Simulation summary

Crystal	System	Method	Remark	XPS chemical shift ΔE$_b$ of the In 3d level relative to its mean in the defect-free film [eV]
reduced-density amorphous InGaZnO$_4$ (ρ = 4.75 g cm⁻³)	In atom (neighbours O at 2.05, 2.06, 2.10 and 2.11 Å; nearest metal Zn at 3.07 Å; 2.53 Å from the defect) at an O vacancy (charge +2; the missing O was bonded to 1 In, 1 Ga and 1 Zn; nearest metals Ga at 2.1 Å, In at 2.5 Å, Zn at 2.5 Å, In at 3.3 Å and Ga at 3.4 Å)	HSE06 ΔSCF on r2SCAN geometries	not checked against measurements; a learned potential made the glass; without the cell's charged background, about 0.2 eV higher per unit of positive charge	0.93